DFT results

compound	symmetry	theory	remark	Cd₃HgS₄–Cd₃HgSe₄ mixing energy (Amm2 endmembers as reference) [meV/atom]
Cd₃HgSeS₃	Amm2	PBEsol+D3	doubtful: it includes the strain energy of another functional's geometry	1.848